Q: What does BEEF-vdW give for the point defect Pb_As (site 4 of 4) in tetragonal Ni₃Zr₂Hf₂As₈ (P-4m2) (12.5% Pb)?
A: The D(E) averaged from about 0.4 eV below to about 0.4 eV above E_F is 0.505 states/eV per atom.

Task: estimate the r2SCAN result for Hg substituting for Al in FeAl (Pm-3m) (12.5% Hg).
Answer: net spin magnetic moment per cell 17.62 μB and maximum site-projected spin moment 2.390 μB

Task: estimate the PBEsol result for a (10-11)-oriented rhombohedral Zr₂Sc₃N₄ surface (R-3m) (8.3 Å film).
Answer: work function Φ 3.7 eV

Task: estimate the HISS+SOC result for a (001)-oriented triclinic RbSb₂Se₄ surface (P-1) (9.3 Å film).
Answer: theoretical energy band gap 2.6 eV

Task: estimate the HSE06 result for a neutral S-on-Pb antisite (site 1 of 6) in Pb6SnS3Se4 (P1) (28-atom cell, from the pure elements) (remark: doubtful: it includes the strain energy of another functional's geometry).
Answer: energy of formation 2.4 eV

Q: What does PBEsol give for a (100)-oriented tetragonal FeLaSi₃ surface (I4mm) (4.1 Å film)?
A: The D(E) averaged from about 0.2 eV below to about 0.2 eV above E_F is 0.842 states/eV per atom, the spin polarization around the Fermi energy is -28.71 % and the maximum site-projected spin moment is 1.760 μB.

Task: estimate the HSE06 result for Cd substituting for Ga in K2LiGaAs2 (Cmce) (1 in 4).
Answer: theoretical max. energy gap near E_F 1.430 eV and theoretical occupied-unoccupied gap 0.000 eV

Task: estimate the PBEsol result for the point defect Pb_Al in tetragonal ordered Hf₃In₀.₅Al₀.₅ (P4/mmm) (1 in 4).
Answer: D(E) averaged from about 0.4 eV below to about 0.4 eV above E_F 0.837 states/eV per atom